First-principles data

r2SCAN run on (310)-oriented cubic OTiZr3 surface (Pm-3m) finished: surface energy = 1.9 J/m2
r2SCAN+rVV10 run on (110)-oriented monoclinic N9OP surface (P2_1/c) finished: surface energy = 0.1 J/m2
r2SCAN run on (10-10)-oriented hexagonal AlCOSc surface (P6_3mc) finished: surface energy = 1.6 J/m2
r2SCAN run on (110)-oriented tetragonal Al4FeRh3 surface (P4/mmm) finished: surface energy = 2.1 J/m2
r2SCAN run on ScPd2B (P6222), (11-23) surface finished: surface energy = 1.9 J/m2
r2SCAN run on (221)-oriented tetragonal FePt2Ti surface (P4/mmm) finished: surface energy = 2.3 J/m2
r2SCAN+U run on (110)-oriented inverse spinel Fe2NiO4 surface (P4_122) (remark: may be polar) finished: surface energy = 1.6 J/m2
r2SCAN run on (21-30)-oriented wurtzite CdTe surface finished: surface energy = 0.2 J/m2
r2SCAN run on (111)-oriented cubic La3O6Y surface (Ia-3) finished: surface energy = 0.8 J/m2
r2SCAN run on (103)-oriented orthorhombic CoNiY surface (Imma) finished: surface energy = 1.6 J/m2
r2SCAN+rVV10 run on (302)-oriented orthorhombic F4O3P2 surface (Pcca) finished: surface energy = 0.2 J/m2
r2SCAN run on Li2Nd3In4 (C2/m), (20-1) surface finished: surface energy = 0.9 J/m2